First-principles data

crystal, space group, system, theory, remark, result
tetragonal Cu₂As, P4/nmm, "(001) surface, 17.8 Å thick film", PET-OMat-S (machine-learned potential), -, E_surf 0.63 J/m2
ScAlO3, R32, "Zn substituting for Al, 1 in 8", DFT (PBEsol), -, lattice parameter a 5.083 Å; lattice constant c 13.66 Å; average distance from the impurity site to the 6 nearest atoms 2.097 Å; relative change in volume per atom 1.272 %
A15 Mo₃Ga, -, "aluminum-for-gallium substitution, 1 out of 8", DFT (r2SCAN), -, lattice parameter a 4.947 Å; average distance from the impurity site to the 12 nearest atoms 2.764 Å; relative change in volume per atom 0.033 %
shandite-type Ni3Sn2S2, R-3m, "As substituting for Sn (8-fold site), 12.5% As", DFT (PBEsol), doubtful, DOS within ~0.4 eV of E_F 0.472 states/eV per atom